Simulation summary

1. Si: silicon with 3 Si removed, in charge state −2, structure e8e39d: PBEsol energy relative to the starting structure -1.34 eV